Simulation summary

Compound	Case	Theory	Remark	Result
Si3N4 on Si(111)	Si atom (bonded to 4 N at 1.69 to 1.90 Å; 3.3 Å from the defect's centre; 1.4 Å into the amorphous Si3N4 from the interface) at an N vacancy (charge +1; 1.2 Å into the amorphous Si3N4 from the interface) in a stack	PBEsol ΔSCF on HSE06 geometries	atoms' shifts narrowly missed their lab check; one small model of the interface; atoms move off their sites; the frozen core made Si's shifts 12% too large in test molecules; includes this model's interface dipole	Si 2p CLS vs. the average BE inside defect-free Si 3.06 eV; initial-state component of the Si 2p binding-energy shift, referenced to the average peak position inside the pristine silicon 2.09 eV; ΔBE(Si 2p), final-state term, w.r.t. mean line inside defect-free Si 0.97 eV
o-Hf₀.₅Zr₀.₅O₂(100) on a-SiO₂	Si atom (bonded to 4 O at 1.58 to 1.69 Å; 2.7 Å from the defect's centre; 1.0 Å into the amorphous SiO2 from the interface) at an O vacancy with added H (charge +1; 0.4 Å into the orthorhombic Hf0.5Zr0.5O2 from the interface) in a stack	PBEsol ΔSCF on HSE06 geometries	atoms' shifts narrowly missed their lab check; one small model of the interface; the alloy is an ordered stand-in; includes a wider rearrangement of the stack; the frozen core made Si's shifts 12% too large in test molecules	Si 2p core-level shift with respect to the mean binding energy in the interior of a-SiO₂ without the defect 0.34 eV; initial-state contribution to the Si 2p core-level shift relative to the mean line position inside defect-free amorphous SiO₂ 0.77 eV; screening contribution to the Si 2p binding-energy shift with respect to the average inside the a-SiO₂ without the defect -0.43 eV
amorphous HfO2 on amorphous SiO2	Si atom (bonded to 1 H at 1.45 Å and 3 O at 1.63 to 1.64 Å; bonded to the added H; 0.6 Å into the amorphous SiO2 from the interface) at interstitial H (charge -1; 1.5 Å into the amorphous SiO2 from the interface) in a stack	PBEsol ΔSCF on HSE06 geometries	atoms' shifts narrowly missed their lab check; one small model of the interface; the frozen core made Si's shifts 12% too large in test molecules	Si 2p core-level shift with respect to the mean binding energy in the interior of a-SiO₂ without the defect -1.61 eV; initial-state contribution to the Si 2p core-level shift relative to the mean line position inside defect-free amorphous SiO₂ -1.11 eV; screening contribution to the Si 2p binding-energy shift with respect to the average inside the a-SiO₂ without the defect -0.50 eV
SiO2 on Si(001)	Si atom (bonded to 3 Si at 2.28 to 2.33 Å; 2.7 Å from the defect's centre; 2.2 Å into the Si from the interface) at C on Si's site with added H (charge -1; 3.8 Å into the Si from the interface) in a stack	PBEsol ΔSCF on HSE06 geometries	atoms' shifts narrowly missed their lab check; one small model of the interface; the frozen core made Si's shifts 12% too large in test molecules	ΔBE (Si 2p, same atom, with defect minus without) -1.46 eV; Si 2p initial-state shift referenced to the same atom without the defect -1.32 eV; final-state component of the Si 2p CLS vs. the same atom in the defect-free cell -0.14 eV
SiO₂/4H-SiC stack with (0001) and (000-1) interfaces	Si atom (bonded to 3 C at 1.85 to 1.88 Å; 2.0 Å from the defect's centre; 3.2 Å into the 4H-SiC from the interface at the Si face (0001) of 4H-SiC) at a C vacancy (charge +2; 3.8 Å into the 4H-SiC from the interface at the Si face (0001) of 4H-SiC) in a stack	r2SCAN ΔSCF on HSE06 geometries	atoms' shifts narrowly missed their lab check; one small model of the interface; the frozen core made Si's shifts 12% too large in test molecules	ΔBE (Si 2p, same atom, with defect minus without) 0.94 eV
HfO₂/SiO₂ gate stack on Si(001)	Si atom (bonded to 3 O at 1.66 to 1.69 Å and 1 Hf at 2.75 Å; 1.5 Å from the defect's centre; 0.9 Å into the amorphous SiO2 from the SiO2/HfO2 interface nearest the channel's upper face) at an O vacancy (charge 0; 0.5 Å into the amorphous SiO2 from the SiO2/HfO2 interface nearest the channel's upper face) in a stack	HSE06 ΔSCF	atoms' shifts narrowly missed their lab check; one small model of the interface; the frozen core made Si's shifts 12% too large in test molecules	ΔBE (Si 2p, same atom, with defect minus without) -1.89 eV
model 2 of the amorphous SiO₂/amorphous InGaZnO₄ heterostructure	Si atom (bonded to 4 O at 1.58 to 1.77 Å; 3.1 Å from the defect's centre; 5.5 Å into the amorphous SiO2 from the interface) at an O vacancy with added H (charge +3; 4.6 Å into the amorphous SiO2 from the interface) in a stack	HSE06 ΔSCF	atoms' shifts narrowly missed their lab check; one small model of the interface; includes a wider rearrangement of the stack; atoms move off their sites; the passivant doesn't stay bonded at the defect; the frozen core made Si's shifts 12% too large in test molecules	Si 2p core-level shift with respect to the mean binding energy in the interior of a-SiO₂ without the defect 2.78 eV